With DFT-LDA, we obtain for SnGe (P63/mmc) (at 6 GPa) a density of states N(E) averaged over approximately EF ± 0.2 eV of 0.463 states/eV per atom, an average vF of 11.61 10⁵ m/s and a ΔH relative to Pmma of -72.92 meV atom⁻¹.
With DFT (PBEsol), we obtain for orthorhombic PtNiGe2 (Pmn21, orthorhombic) a density of states N(E) averaged over approximately EF ± 0.2 eV of 0.303 states/eV per atom.
Calculations on cubic CdAg (Pm-3m, cubic) with r2SCAN meta-GGA yield a density of states N(E) averaged over approximately EF ± 0.2 eV of 0.245 states/eV per atom, an average vF of 15.12 10⁵ m/s, a Hill shear modulus of 20.72 GPa, a Hill-averaged Young's modulus of 57.63 GPa, a C11 of 93.04 GPa and a C12 of 85.48 GPa.
Calculations on hexagonal Fe6GaBi (P-6m2, hexagonal) (non-spin-polarized) with PW91 yield a density of states N(E) averaged over approximately EF ± 0.2 eV of 2.563 states/eV per atom.
With r2SCAN meta-GGA, we obtain for TlBiSSe (P4/mmm) (remark: doubtful) a density of states N(E) averaged over approximately EF ± 0.2 eV of 0.383 states/eV per atom and an average vF of 4.395 10⁵ m/s.
Calculations on tetragonal Mn2Fe2PdNi3 (P4mm, tetragonal) (+1.5% uniaxial strain parallel to [001]) with DFT (PBEsol) yield a density of states N(E) averaged over approximately EF ± 0.2 eV of 0.800 states/eV per atom, an electron spin polarization in an energy window around EF of -35.51 %, a largest atomic spin magnetic moment of 3.403 μ_B, a strain energy of 0.746 meV atom⁻¹ and a uniaxial stress (+ tensile, − compressive) of 1.471 GPa.
With DFT-LDA, we obtain for tetragonal Sr2ZrRuO6 (P4/mmm, tetragonal) a density of states N(E) averaged over approximately EF ± 0.2 eV of 0.481 states/eV per atom and a largest atomic spin magnetic moment of 0.001 μ_B.
Calculations on orthorhombic TiNb2TaSi4 (Pmm2, orthorhombic) (+2% uniaxial strain parallel to [100]) with DFT (PBEsol) yield a density of states N(E) averaged over approximately EF ± 0.2 eV of 0.480 states/eV per atom, a strain energy of 0.808 meV atom⁻¹ and a uniaxial stress (+ tensile, − compressive) of 0.046 GPa.
With DFT (PBE), we obtain for rhombohedral CrPbSTe (R3m, rhombohedral) (remark: not the ground state) a density of states N(E) averaged over approximately EF ± 0.2 eV of 0.424 states/eV per atom, an average vF of 5.189 10⁵ m/s, an electron spin polarization in an energy window around EF of 43.57 % and a largest atomic spin magnetic moment of 3.316 μ_B.
Calculations on cubic Si4GeC3 (P-43m, cubic) (-0.5% uniaxial strain parallel to [111]) with LAK (remark: doubtful) yield a density of states N(E) averaged over approximately EF ± 0.2 eV of 0.084 states/eV per atom.
Calculations on Sc2In (P63/mmc) (on the lattice of Y2In) with PBE+rVV10L yield a density of states N(E) averaged over approximately EF ± 0.2 eV of 1.500 states/eV per atom.
Calculations on hexagonal TiReS4 (P-6m2, hexagonal) (under 2 GPa) with DFT-LDA yield a density of states N(E) averaged over approximately EF ± 0.2 eV of 0.766 states/eV per atom and a largest atomic spin magnetic moment of 0.000 μ_B.